Calculated properties

We ran r²SCAN+rVV10 on GeSi2Te5 [P21/c] and found that its ρ is 4.97 g/cc, its E_hull (compound itself excluded from the hull) is 30 meV atom⁻¹ and its cohesive energy of the solid is 3.33 eV per atom.
When Ba3YN3 [P1, #1] is calculated with r2SCAN, the ρ is 4.75 g/cc, the E_hull (compound itself excluded from the hull) is 128 meV atom⁻¹, the cohesive energy of the solid is 4.40 eV per atom and the DOS at the Fermi level is 0.22 per eV per atom.
When KSr2Be2(BC4O12)(CO3)2 [C2, #5] is calculated with r2SCAN, the ρ is 2.90 g/cc, the E_hull (compound itself excluded from the hull) is 38 meV atom⁻¹ and the cohesive energy of the solid is 5.92 eV per atom.
Measurements on CoCO3 (R-3c) find a density of 4.1 g/cm³ (spherocobaltite). When CoCO3 [R-3c] is calculated with r2SCAN, the ρ is 4.27 g/cc, the E_hull (compound itself excluded from the hull) is -64 meV atom⁻¹ and the cohesive energy of the solid is 5.56 eV per atom.
We ran r²SCAN+rVV10 on NbPdS3 [Immm, #71] and found that its ρ is 4.78 g/cc, its E_hull (compound itself excluded from the hull) is 148 meV atom⁻¹, its cohesive energy of the solid is 4.87 eV per atom and its DOS at the Fermi level is 0.24 per eV per atom.
When V5Mn2Zn3 [Pm, #6] is calculated with r2SCAN, the ρ is 6.80 g/cc, the E_hull (compound itself excluded from the hull) is 51 meV atom⁻¹, the cohesive energy of the solid is 3.52 eV per atom and the DOS at the Fermi level is 0.59 per eV per atom.
When CdBeO2 [I-42d, #122] is calculated with r2SCAN, the ρ is 6.15 g/cc, the E_hull (compound itself excluded from the hull) is 108 meV atom⁻¹ and the cohesive energy of the solid is 4.65 eV per atom.
In experiments on CoAs2 (safflorite), the density is 7.477 g/cm³ (299 K). When CoAs2 [Pa-3, #205] is calculated with r2SCAN, the ρ is 7.42 g/cc, the E_hull (compound itself excluded from the hull) is 213 meV atom⁻¹, the cohesive energy of the solid is 3.55 eV per atom and the DOS at the Fermi level is 1.02 per eV per atom.